Within PBE0-D3(BJ)//ωB97X-D3(BJ), the gas-phase dissociative ionization e⁻ + SiF2(NH3) → SiF2⁺ + NH3 + 2 e⁻ (remark: not checked against measurements) is found to have a thermochemical onset at 0 K of 11.34 eV. Within ωB97M-V//ωB97X-D3(BJ), the polar dissociation of an isolated PF2Br molecule to PF2⁺ and Br⁻ by electron impact (remark: not checked against measurements) is found to have a thermochemical onset at 0 K of 8.45 eV. the gas-phase ion-pair formation e⁻ + Fe(CO)2(NO)2 → Fe(CO)2(NO)⁺ + NO⁻ + e⁻ was studied in ωB97M-V//ωB97X-D3(BJ) (remark: not checked against measurements; spin-contaminated), where its thermochemical onset at 0 K equals 8.55 eV. the gas-phase dissociative electron attachment e⁻ + CH2NMe2 → NMe2 + CH2⁻ (parent molecule: dimethylaminomethyl radical) was studied in ωB97M-V//ωB97X-D3(BJ) (remark: not checked against measurements), where its thermochemical onset at 0 K equals 3.48 eV. Within CCSD(T)//ωB97X-D3(BJ), the gas-phase dissociative electron attachment e⁻ + SiH3(NMe2) → SiH3 + NMe2⁻ (remark: not checked against measurements) is found to have a thermochemical onset at 0 K of 3.32 eV. the dissociation of an isolated GeFI3 molecule into GeFI2 and I⁻ upon capture of a free electron was studied in PBE0-D3(BJ)//ωB97X-D3(BJ) (remark: not checked against measurements), where its thermochemical onset at 0 K equals -0.57 eV. Within r2SCAN-D4//ωB97X-D3(BJ), the gas-phase dissociative ionization e⁻ + TeMe(CF3) → Te(CF3) + CH3⁺ + 2 e⁻ (remark: not checked against measurements) is found to have a thermochemical onset at 0 K of 12.31 eV. Within B2GP-PLYP-D3(BJ)//ωB97X-D3(BJ), the gas-phase dissociative ionization e⁻ + WO(OH) → W(OH) + O⁺ + 2 e⁻ (remark: not checked against measurements; a ground state's spin is unsure) is found to have a thermochemical onset at 0 K of 21.46 eV. Within r2SCAN-D4//ωB97X-D3(BJ), the gas-phase ion-pair formation e⁻ + Mo(NtBu)Cl → Mo(NtBu)⁺ + Cl⁻ + e⁻ (remark: not checked against measurements) is found to have a thermochemical onset at 0 K of 7.41 eV. the polar dissociation of an isolated ZnCl2(PH3) molecule to ZnCl(PH3)⁺ and Cl⁻ by electron impact was studied in PBE0-D3(BJ)//ωB97X-D3(BJ) (remark: not checked against measurements), where its thermochemical onset at 0 K equals 7.14 eV. Within CCSD(T)//ωB97X-D3(BJ), the F⁻ + CF2CHCF2⁺ ion-pair channel of gas-phase CF3CH=CF2 under electron impact (parent molecule: 1,1,3,3,3-pentafluoropropene) (remark: not checked against measurements) is found to have a thermochemical onset at 0 K of 9.21 eV. the gas-phase dissociative ionization e⁻ + TeCl(OiPr) → TeCl⁺ + OiPr + 2 e⁻ was studied in B2GP-PLYP-D3(BJ)//ωB97X-D3(BJ) (remark: not checked against measurements), where its thermochemical onset at 0 K equals 11.17 eV. the dissociation of an isolated NiCl(NH2) molecule into Ni(NH2) and Cl⁻ upon capture of a free electron was studied in ωB97M-V//ωB97X-D3(BJ) (remark: not checked against measurements), where its thermochemical onset at 0 K equals 0.61 eV. the dissociation of an isolated GeH2(OH2) molecule into GeH(OH2) and H⁻ upon capture of a free electron was studied in r2SCAN-D4//ωB97X-D3(BJ) (remark: not checked against measurements), where its thermochemical onset at 0 K equals 2.24 eV. the gas-phase ion-pair formation e⁻ + Ta(NtBu)(OH) → Ta(NtBu)⁺ + OH⁻ + e⁻ was studied in PBE0-D3(BJ)//ωB97X-D3(BJ) (remark: not checked against measurements; a ground state's spin is unsure), where its thermochemical onset at 0 K equals 10.27 eV. the gas-phase dissociative electron attachment e⁻ + Ru(CO)4(NCMe) → Ru(CO)4⁻ + MeCN (NCMe: acetonitrile) was studied in r2SCAN-D4//ωB97X-D3(BJ) (remark: not checked against measurements), where its thermochemical onset at 0 K equals -1.18 eV. Within CCSD(T)//ωB97X-D3(BJ), the gas-phase dissociative electron attachment e⁻ + SiHMeCl2 → SiHMeCl + Cl⁻ (remark: not checked against measurements) is found to have a thermochemical onset at 0 K of 1.31 eV. Within B2GP-PLYP-D3(BJ)//ωB97X-D3(BJ), the gas-phase dissociative ionization e⁻ + SbEt → Sb + C2H5⁺ + 2 e⁻ (remark: not checked against measurements) is found to have a thermochemical onset at 0 K of 9.97 eV. the gas-phase dissociative ionization e⁻ + MgBr2 → MgBr + Br⁺ + 2 e⁻ was studied in r2SCAN-D4//ωB97X-D3(BJ) (remark: not checked against measurements), where its thermochemical onset at 0 K equals 15.89 eV. the gas-phase dissociative ionization e⁻ + HiPr-amd → iPr-amd + H⁺ + 2 e⁻ (parent molecule: N,N'-diisopropylacetamidine) was studied in B2GP-PLYP-D3(BJ)//ωB97X-D3(BJ) (remark: this method's mean absolute error is over its lab check's limit), where its thermochemical onset at 0 K equals 17.68 eV. Within PBE0-D3(BJ)//ωB97X-D3(BJ), the gas-phase dissociative electron attachment e⁻ + MoO2Cl(OEt) → MoOCl(OEt) + O⁻ (remark: not checked against measurements) is found to have a thermochemical onset at 0 K of 4.75 eV. gas-phase negative ion formation via e⁻ + SiF4 → SiF3⁻ + F was studied in r2SCAN-D4//ωB97X-D3(BJ) (remark: not checked against measurements), where its thermochemical onset at 0 K equals 4.68 eV. Within ωB97M-V//ωB97X-D3(BJ), the gas-phase dissociative electron attachment e⁻ + RuH(PF3)3 → Ru(PF3)3 + H⁻ (remark: not checked against measurements; a ground state's spin is unsure) is found to have a thermochemical onset at 0 K of 2.09 eV. the gas-phase dissociative ionization e⁻ + AuMe(NH3) → AuMe⁺ + NH3 + 2 e⁻ was studied in PBE0-D3(BJ)//ωB97X-D3(BJ) (remark: not checked against measurements), where its thermochemical onset at 0 K equals 10.59 eV.